DFT results

With r2SCAN, we obtain for a substitutional Cd impurity at the Si site in Mo3Si in Pm-3n, #223 (rich limits from the elemental reference phases or the onset of spontaneous vacancy formation, neglecting secondary compound phases) (remark: not checked against measurements) a solution energy (Mo-rich, Cd from bulk Cd) of 1.37 eV and a solution energy (Si-rich, Cd from bulk Cd) of 2.69 eV.
With r2SCAN, we obtain for Li on Nb's site in NbC in Fm-3m (remark: not checked against measurements; may not be converged with the cell's size) a solution energy (against bulk Li and bulk Nb) of 1.97 eV.
Calculations on the bound F–vacancy pair, with the vacancy on the Hf site, in HfC in Fm-3m, #225 (F in a Hf vacancy surrounded by 5 Hf and 1 C, C host atoms displaced from ideal sites, vacancy creation included, F supplied from F2 gas, removed Hf to pure Hf) with PBEsol on rescaled r2SCAN geometries (remark: not checked against measurements) yield a solution energy (without zero-point energy) of 4.07 eV and a solution energy (with zero-point energy from r2SCAN) of 4.08 eV.
Calculations on a substitutional Sc impurity at the Ti site in Ti3SiC2 in P63/mmc, #194 (lowest-energy inequivalent site) with r2SCAN (remark: not checked against measurements) yield a solution energy (against bulk Sc and bulk Ti) of 0.55 eV.
With PBEsol on rescaled r2SCAN geometries, we obtain for the bound B–vacancy pair, with the vacancy on the W site, in WC in P-6m2, #187 (B adjacent to 2 C, counting the cost of creating the vacancy, α-rhombohedral boron as B source, pure W as sink for the removed atom) (remark: not checked against measurements) a solution energy (without zero-point energy) of 5.63 eV.
With PBE0-D3(BJ) on r2SCAN+rVV10 geometries, we obtain for one He atom in amorphous GeSe2 (at one cell's lowest site, centred 3.28 Å from the nearest atom of the undisturbed glass, closest contact He to Se 3.29 Å) (remark: not checked against measurements; a learned potential made the glass) a solution energy (from the free gas, negative if bound) of -0.03 eV.
With HSE06 on r2SCAN geometries, we obtain for Pd_i in amorphous HfO2 (charge q = +2, EF − E_VBM = Eg/2, mean of the per-cell minimum-energy sites) (remark: not checked against measurements; a learned potential made the glass; the glass settled further in some cells) a solution energy (against a free Pd atom) of -0.95 eV.
With RPBE on rescaled r2SCAN geometries, we obtain for interstitial C in Ta4N5 in I4/m (most stable site, C next to 1 N, host N displaced off the lattice sites, C taken from diamond) (remark: not checked against measurements) a solution energy (without zero-point energy) of 3.18 eV.